Calculations on C8H8O2Te2 (space group P-1) with r2SCAN+D3(BJ) yield a volume of 11.5 Å³ per atom. With r2SCAN, we obtain for Li2PbSnS2Se2 (space group C2, monoclinic) a volume of 24.2 Å³ per atom. Calculations on NbC2 (space group P6/mmm, hexagonal) (fixed NbB2 cell) with MS2 yield a density of states within about 0.2 eV of the Fermi level of 0.493 states/eV per atom and a mean Fermi velocity of 7.780 10⁵ m/s. Calculations on CaLaAg2Pb2 (space group P-3m1) with PBEsol yield a density of states within about 0.2 eV of the Fermi level of 0.401 states/eV per atom, a shear modulus (Hill average) of 33.60 GPa, a Young's modulus (Hill average) of 83.88 GPa, an elastic constant C11 of 127.8 GPa, an elastic constant C12 of 45.39 GPa and an elastic constant C13 of 30.36 GPa. With r2SCAN+D3(BJ)-ATM+SOC, we obtain for C6H6In2F2O4 (space group P-1, triclinic) (at p = 1 GPa) a volume of 10.3 Å³ per atom. With OFR2, we obtain for Cs2TeCl4Br2 (space group I4/mmm, tetragonal) an electron effective mass of 0.53 electron masses. Calculations on Co7Cu (space group Fm-3m, cubic) with PBEsol yield a density of 9.453 g/cm³, a mean distance to the nearest neighbour of 2.454 Å, a lattice constant a of 6.942 Å and a mean distance from the Co site to its 12 nearest neighbours of 2.454 Å. With TASK, we obtain for Kr (space group Fm-3m) a computed smallest direct gap of 11.44 eV. In the lab, Kr (solid, Fm-3m) shows a band gap of 11.6 eV (single crystal). With PET-MAD-S 1.6 (machine-learned potential), we obtain for CaLaInSn (space group Amm2, orthorhombic) a volume of 31.2 Å³ per atom. Calculations on W2RuCo5 (space group Amm2, orthorhombic) with PBEsol yield a density of states within about 0.2 eV of the Fermi level of 0.888 states/eV per atom. Calculations on Ca3LaPd4 (space group P4/mmm, tetragonal) with PBEsol yield a bulk modulus of 63 GPa. With HSE06, we obtain for Y4SiSe3 (space group I4/mmm, tetragonal) a computed band gap of 0.00 eV. With PBEsol, we obtain for Al8P5As3 (space group Amm2, orthorhombic) a hole mass (harmonic mean over directions) of 0.321 m_e, a shear modulus (Hill average) of 43.32 GPa, a Young's modulus (Hill average) of 110.3 GPa, a Poisson's ratio (Hill average) of 0.274 and a Vickers hardness (empirical estimate) of 6.542 GPa. With r2SCAN, we obtain for ZrNi2Cu3 (space group P6/mmm) a density of 8.429 g/cm³, a mean distance to the nearest neighbour of 2.455 Å, a lattice constant a of 4.740 Å, a lattice constant c of 4.043 Å and a mean distance from the Cu site to its 8 nearest neighbours of 2.405 Å. With PBEsol, we obtain for Mg2MnN3 (space group P-1, triclinic) a volume of 11.6 Å³ per atom. Calculations on Nb5Ge3 (space group I4/mcm, tetragonal) (at p = 10 GPa) with HSEsol yield a density of states within about 0.4 eV of the Fermi level of 0.325 states/eV per atom. Calculations on Mn8Te3Se5 (space group Cm) with rVV10 (remark: not the ground state) yield a volume of 22.3 Å³ per atom. With PBEsol, we obtain for PbSiTeO6 (space group P-6c2, hexagonal) a volume of 13.1 Å³ per atom. Calculations on Cd2ZnSe2Te (space group I-4m2) with Stillinger-Weber (force field) (remark: without LO-TO splitting) yield a highest zone-center phonon of 303 cm⁻¹. With WC, we obtain for HfZr2NbS8 (space group C222, orthorhombic) a volume of 21.3 Å³ per atom. With PBEsol, we obtain for LaVGeN (space group P4/nmm) a density of states within about 0.2 eV of the Fermi level of 0.431 states/eV per atom. With LDA+U, we obtain for Cu2GaAlO2Se2 (space group C2) a density of states within about 0.2 eV of the Fermi level of 0.024 states/eV per atom. Calculations on CdZrSi2O7 (space group C2) (-4.5% uniaxial strain along [100]) with ωB97X yield a computed smallest direct gap of 10.71 eV. With PET-MAD-S 1.6 (machine-learned potential), we obtain for Ge4SSe2Te (space group I-4m2, tetragonal) a formation energy of -0.07 eV per atom. With r2SCAN, we obtain for Hf3Zr2NbN6 (space group P3m1, trigonal) a volume of 11.6 Å³ per atom. Calculations on KScRu2O6 (space group P4/mmm, tetragonal) (at p = 3 GPa) with r2SCAN yield a density of states within about 0.2 eV of the Fermi level of 0.505 states/eV per atom. Calculations on joséite-B (Bi4Te2S) with r2SCAN+D3(BJ)-ATM yield a volume of 32.9 Å³ per atom. Calculations on MgPt5Al2 (space group I4/mmm) with r2SCAN yield a formation energy of -0.93 eV per atom. With HISS, we obtain for Pb2SiC (space group R3m, rhombohedral) (at p = 1.5 GPa) a computed band gap of 0.00 eV. With PBEsol, we obtain for Ti2CrAg (space group P4/mmm, tetragonal) (fixed Zr2CrAg cell) (remark: doubtful) a mean Fermi velocity of 2.588 10⁵ m/s. Calculations on Fe2Sb3 (space group R-3c, rhombohedral) (under biaxial strain of +1.5% in the (0001) plane) with SevenNet-0 (machine-learned potential) (remark: doubtful: it relaxed to a cell whose proportions differ from the given one's by over 8%) yield a volume of 20.0 Å³ per atom. Calculations on CdPbAsSb (space group I2_12_12_1, orthorhombic) with PBEsol yield a density of states within about 0.2 eV of the Fermi level of 0.129 states/eV per atom.